Computed values

crystal, space group, system, method, remark, result
Ti8AlSb2, C2/m, "(001) surface, 12.7 Å film", DFT-PBEsol, -, DOS near E_F (about ±0.2 eV) 1.258 states/eV per atom
Se3Ta2, P21/m, "(010) surface plane, 10.1 Å thick", DFT-r2SCAN, -, valence band maximum below the vacuum level 4.64 eV
CaClCs2I3, Immm, -, DFT-r2SCAN, -, calculated smallest direct gap 4.769 eV
L12 Pd3Sn, Pm-3m, "Ga substituting for Pd, 1 in 24", DFT-HSE06, doubtful: it includes the strain energy of another functional's geometry, ΔE_sub 0.06 eV
trirutile zinc tantalate, -, "C(O) center (site 1 of 2), dopant: C, 8.33%", optB86b-vdW, -, net magnetic moment of the simulation cell (spin only) 2 μ_B; maximum local spin moment 0.711 μ_B
B2 InPd, -, "Pt(Pd) center, sublattice concentration 1/16", r²SCAN-L, doubtful: it includes the strain energy of another functional's geometry, ΔE_sub 0.09 eV
In2Si2O7, C2/m, "V substituting for In, 1 in 6", r²SCAN+rVV10, -, net magnetic moment of the simulation cell (spin only) 2 μ_B; maximum local spin moment 1.667 μ_B
Co2IrNb, P4/mmm, "V(Co)⁰ center, 32-atom simulation cell", DFT-PBEsol, -, DOS near E_F (about ±0.4 eV) 0.933 states/eV per atom